Computed values

Crystal, Symmetry, Functional, Remark, Energy of mixing from Ti2NbCo and Ti2NbFe in the P4/mmm structure [meV/atom]
Ti₆Nb₃FeCo₂, Cmmm, AM05, doubtful: it includes the strain energy of another functional's geometry, 5.025